Computed values

HSE06+D3 gives AlGaSSe [P3m1] a calculated E$_{g}$ of 2.26 eV. HSE gives a neutral Rh vacancy defect in NbPtRhRu [Pmmm] (32-atom cell, μ$_{i}$ = μ$_{i}$(pure element)) (remark: doubtful: it includes the strain energy of another functional's geometry) an energy of formation of 3.40 eV. r²SCAN gives a (001) thin film of Ga$_{5}$Ir$_{6}$Ni (slab thickness ca. 13 Å, Miller indices {110} referred to the underlying cubic lattice) (remark: doubtful) a work function Φ of 5.12 eV. MS0 predicts that a substitutional Hg impurity at the Cd site in CdMg$_{3}$O$_{4}$ [Cmmm] (1 in every 4 substituted) (remark: doubtful: it includes the strain energy of another functional's geometry) has an energy of substitution of 2.29 eV.